Computed values

## interstitial B in the Ru(10-11) subsurface, 1.5 B atoms/nm², lowest-energy site 2.15–4.3 Å below the surface
rev-vdW-DF2 results
remark: this method missed its lab check on pure metals
energy of absorption per B atom from BH3 gas with release of 3/2 H2 gas (negative if exothermic): -0.18 eV
relative energy (on-surface boron taken as zero): 2.05 eV

## Cl absorbed interstitially just under the Al-terminated NiAl(100) surface, 1.5 Cl atoms/nm², lowest-energy site 2.15–4.3 Å below the surface
RPBE on rescaled rev-vdW-DF2 geometries results
remark: the same calculation in rev-vdW-DF2 missed its lab check on pure metals; the clean slab may be magnetic; a host atom moved far off its site; metastable, as a structure with a displaced host atom lies over 1 eV lower
chlorine incorporation energy for μ_Cl = E(HCl) − ½ E(H2) (gas-phase references, negative if exothermic): 5.62 eV

## P absorbed interstitially just under the Si-terminated TaSi2(10-12) surface, 1.0 P atoms/nm², lowest-energy site 2.15–4.3 Å below the surface
r²SCAN+rVV10 on rescaled rev-vdW-DF2 geometries results
remark: the same calculation in rev-vdW-DF2 missed its lab check on pure metals; metastable, as a structure with a displaced host atom lies over 1 eV lower
energy of absorption per P atom from PH3 gas with release of 3/2 H2 gas (negative if exothermic): 3.99 eV
relative energy (on-surface phosphorus taken as zero): 5.39 eV

## interstitial Cl in the Mo(111) subsurface, 1.9 Cl atoms/nm², lowest-energy site 2.15–4.3 Å below the surface
BEEF-vdW on rescaled rev-vdW-DF2 geometries results
remark: the same calculation in rev-vdW-DF2 missed its lab check on pure metals
chlorine incorporation energy for μ_Cl = E(HCl) − ½ E(H2) (gas-phase references, negative if exothermic): 6.33 eV
relative energy (on-surface chlorine taken as zero): 8.34 eV

## subsurface interstitial N under the Al/Ru-terminated RuAl(110) surface, 1.3 N atoms/nm², most stable site 2.15 to 4.3 Å deep
RPBE on rescaled rev-vdW-DF2 geometries results
remark: the same calculation in rev-vdW-DF2 missed its lab check on pure metals
energy of absorption per N atom from NH3 gas with release of 3/2 H2 gas (negative if exothermic): 1.78 eV
relative energy (on-surface nitrogen taken as zero): 1.50 eV

## F absorbed interstitially just under the Si-terminated ZrSi2(021) surface, c shortest, b longest, 1.6 F atoms per nm², ground-state site no deeper than 2.58 Å
BEEF-vdW on rescaled rev-vdW-DF2 geometries results
remark: the same calculation in rev-vdW-DF2 missed its lab check on pure metals
fluorine incorporation energy for μ_F = E(HF) − ½ E(H2) (gas-phase references, negative if exothermic): 1.22 eV
relative energy (on-surface fluorine taken as zero): 2.61 eV

## interstitial C in the subsurface region of the Si/Ti-terminated C54 TiSi2(131) surface, axes chosen so that a < b < c, 1.4 carbon atoms per square nanometre, most stable site 2.15 to 4.3 Å down
BEEF-vdW on rescaled rev-vdW-DF2 geometries results
remark: the same calculation in rev-vdW-DF2 missed its lab check on pure metals
reaction energy for CH4(g) → C(absorbed) + 2 H2(g) (negative if exothermic): 2.96 eV
relative energy (on-surface carbon taken as zero): 1.16 eV